{"formula": "cubic MgMo2O4", "sg": "Fd-3m, no. 227", "case": "(001) surface plane", "xc": "r²SCAN+U", "remark": "may be polar", "surface energy per unit area [J m⁻²]": 1.87}